First-principles data

PBE+D4 run on ordered In1.5Ga0.5C3N6 in R3 (remark: doubtful: it includes the strain energy of another functional's geometry) finished: energy of mixing from Ga2C3N6 and In2C3N6 in the R-3c structure = 7.977 meV/atom